Within HISS, interstitial H near the orthorhombic HfO₂(100)/amorphous SiO₂ interface (depth of 1.5 Å in amorphous SiO₂ from interface 2, 1 O neighbor(s) in charge state +1, 1 Hf and 1 Si neighbor(s) in charge state -1) (remark: one site in one model; shallow levels aren't counted; its depth differs with its charge) is found to have a favored charge state at E_F = E_V of orthorhombic HfO₂ of 1 e and a stable charge state with the Fermi level at the CBM of orthorhombic HfO₂ of -1 e.